Formula, Space group, System, Theory, Lattice constant a [Å], Lattice constant c [Å], Mean distance from the doped site to its 4 nearest neighbours [Å], Change in volume per atom [%]
Al1 As2 Ga2 Sb1, P3m1, "Zn-for-Ga substitution (next to 1 As and 3 Sb), with 12.5% zinc", r²SCAN, 4.091, 10.20, 2.531, -0.660